Simulation summary

Na2SrSe2 (sodium strontium selenide) (P-3m1), -1% biaxial strain in the (11-20) plane by r2SCAN0 => calculated E_gap 4.37 eV
V2WFe2 intermetallic (R-3m) by LDA => N(E) within ~0.2 eV of EF 0.757 states/eV per atom, spin polarization ratio near the Fermi energy 14.63 %, maximum local spin moment 1.678 μB
awaruite (FeNi3) by EAM (force field) => longitudinal sound velocity vl (polycrystalline) 7.399 km/s, polycrystalline shear wave velocity 4.118 km/s, elastic-constant Debye temperature TD 626.2 K [measured: FeNi3 (phase not stated): Debye temperature = 400 K (calorimetric, approximate value, specific heat)]
ordered Cs0.5Rb0.5NaCdO2 (C2), +1.2% biaxial strain in the (001) plane by PBEsol => reciprocal of the direction-averaged inverse hole effective mass 1.226 mₑ, elastic strain energy 1.107 meV atom⁻¹, mean biaxial stress (tension positive) 0.882 GPa
Ti5Ir4Al intermetallic (P4/mmm) by LDA => lowest zone-center optical phonon frequency (negative if imaginary) 56.14 cm^-1
ordered Hf0.5Ti0.5TaO4 (P2/m), at 5 GPa by TASK => net magnetization 0.17 μ_B/atom
InTlF6 (indium thallium fluoride) (R-3), on the lattice of BiTlF6 by PBEsol (remark: doubtful: it relaxed to a cell whose proportions differ from the given one's by over 8%) => effective mass of electrons 0.45 mₑ
ordered CaAl1.5Ga2.5 (Amm2), +2% biaxial strain in the (010) plane by rSCAN => calculated E_gap 0.00 eV
MnCo2Pd5 intermetallic (Cmmm) by SevenNet-0 (machine-learned potential) (remark: without LO-TO splitting) => highest optical phonon frequency at Γ 213 cm^-1
Zr6PdSe2 (zirconium palladium selenide) (P-62m) by PET-OMat-S (machine-learned potential) => ΔHf -0.69 eV atom⁻¹
LuNbCo4 intermetallic (F-43m) by MACE-MPA-0 (machine-learned potential) => lowest zone-center optical phonon frequency (negative if imaginary) 104.0 cm^-1
Cd2HgSe3 (cadmium mercury selenide) (P3m1) by PBEsol => G_VRH 14.75 GPa, E_VRH 40.44 GPa, elastic modulus C11 76.78 GPa, elastic modulus C12 42.31 GPa, elastic modulus C13 37.30 GPa, elastic modulus C33 80.47 GPa
F6InSb (C2/m) by LDA (remark: doubtful: the cell may not be fully relaxed) => effective mass of electrons 0.49 mₑ
Ni3AgSn2Sb (Cm) by MACE-MPA-0 (machine-learned potential) => bulk modulus K 88 GPa
CoNi intermetallic (Pmma), at 20 GPa by LDA (VWN) => N(E) within ~0.2 eV of EF 1.028 states/eV per atom, Fermi-surface average of vF 2.634 10⁵ m/s, spin polarization ratio near the Fermi energy -70.88 %, maximum local spin moment 1.616 μB [measured: CoNi (Fm-3m) at ambient pressure: ordered moment = 1.8 μB (for Co, neutron diffraction)]
Nb2Ir3 intermetallic (I4/mmm) by PET-OMat-S (machine-learned potential) => lowest zone-center optical phonon frequency (negative if imaginary) 81.75 cm^-1
Nb3Ru4Zn (R-3m) by HSE06 => N(E) within ~0.2 eV of EF 0.260 states/eV per atom
SSe5Ti2V (P3m1) by rev-vdW-DF2 => ΔHf -1.04 eV atom⁻¹
Zr4Rh4SbAs3 (P-43m), -2.25% uniaxial strain along [001], other dimensions held by HSE06 => avg. NN distance rNN 2.612 Å, shortest Sb–neighbor distance in the first coordination shell 2.657 Å, first-shell Sb bond distance (max.) 2.657 Å
Sr4Sc2C (strontium scandium carbide) (I4_1/amd) by PBEsol => N(E) within ~0.4 eV of EF 2.043 states/eV per atom
1T-Te2V, spins ferromagnetic by PBEsol => net magnetization 0.34 μ_B/atom
Mg6TiS8 (magnesium titanium sulfide) (Fm-3m) by PBEsol => ΔHf -1.45 eV atom⁻¹
Ti2TaMoCo12 intermetallic (Fmm2) by PBEsol+DMFT => maximum long-time d-shell magnetic moment in the paramagnetic phase 0.332 μB, largest instantaneous d-shell magnetic moment 1.766 μB, effective mass enhancement 1.552
Ni3Ag intermetallic (Pmm2) by LDA => net magnetization 0.37 μ_B/atom
Eu3SnZnTe5 (europium tin zinc telluride) (R3m) by HSE06 => maximum local spin moment 6.968 μB
KBaMo6Te6 (potassium barium molybdenum telluride) (P-6) by HSE06 => N(E) within ~0.4 eV of EF 0.192 states/eV per atom
Ta3SnSi (tantalum tin silicide) (Cmmm) by PET-OMat-S (machine-learned potential) => ΔHf -0.16 eV atom⁻¹
ordered W0.5Mo0.5O3 (R3m) by r2SCAN => effective mass of electrons 0.84 mₑ
Zn5S4Te (I-4) by DD-RSH-CAM => calculated minimum vertical band gap 3.244 eV
Ni6PtPd (Fm-3m) by PET-OMat-S (machine-learned potential) => longitudinal sound velocity vl (polycrystalline) 5.242 km/s, polycrystalline shear wave velocity 2.738 km/s, elastic-constant Debye temperature TD 397.7 K
C6Cl2N4S2 (P2_1/c), at 4 GPa by r2SCAN+D3(BJ) => calculated minimum vertical band gap 1.171 eV
YMnNiP2 (yttrium manganese nickel phosphide) (I-4m2) by PBEsol => lattice constant a 3.764 Å, unit cell dimension c 9.656 Å, mass per unit volume 6.421 g/cm3, avg. NN distance rNN 2.371 Å